formula  space group  system  method  remark  ΔE_sub [eV]
PdAl5  I4/mcm  gallium atom occupying an aluminum lattice site (Ga_Al) (9-fold site), 1/40 substitution  PBEsol  -  0.0
Ba2Mg6In  C2/m  lanthanum atom occupying a barium lattice site (La_Ba), 1/8 substitution  r2SCAN  -  0.0
Ti2MoSb  P4/mmm  zirconium atom occupying a titanium lattice site (Zr_Ti), 1/16 substitution  PBEsol  -  0.2
CdHg2ZnS4  I-42m  Ga substituting for Zn, 1 in 4  r²SCAN+SOC  -  0.8
Sc3InO  R-3m  sulfur atom occupying an oxygen lattice site (S_O), 1/7 substitution  PBEsol  -  3.1
Rb4KF5  I4/m  Cs substituting for Rb, 1 in 12  LDA  doubtful: it includes the strain energy of another functional's geometry  0.1
TiO (titanium monoxide)  P-62m  lutetium atom occupying a titanium lattice site (Lu_Ti) (3-fold site), 1/18 substitution  PET-OMAD-S (machine-learned potential)  -  0.9
layered lithium niobite  -  nickel atom occupying a lithium lattice site (Ni_Li), 1/8 substitution  SCAN+rVV10  doubtful: it includes the strain energy of another functional's geometry  4.8